Computed values

According to GGA-PBEsol, orthorhombic Sr2ZnPBi [Cmc21, no. 36] (pressure: 4 GPa) has a reflectance at 589 nm of 45.27 %, a refractive index at 589 nm of 4.652, an extinction coefficient at 589 nm of 1.433, a refractive index at 193 nm of 1.235 and an extinction coefficient at 193 nm of 1.948.
At the GGA-PBEsol level, orthorhombic SnCdSeTe [Pmmm, no. 47] (pressure: 2 GPa) shows a reflectance at 589 nm of 53.43 %, a refractive index at 589 nm of 3.359, an extinction coefficient at 589 nm of 3.138, a refractive index at 193 nm of 1.450 and an extinction coefficient at 193 nm of 1.882.
At the HSE06+BSE level, LuAsO4 [I41/amd] shows a reflectance at 589 nm of 9.780 % and a refractive index at 589 nm of 1.910.
At the MN12-L level, NbIr [P4/mmm] (-2% uniaxial strain along [001]) shows a reflectance at 589 nm of 54.78 %, a refractive index at 589 nm of 4.710, an extinction coefficient at 589 nm of 3.009, a refractive index at 193 nm of 1.389 and an extinction coefficient at 193 nm of 2.830.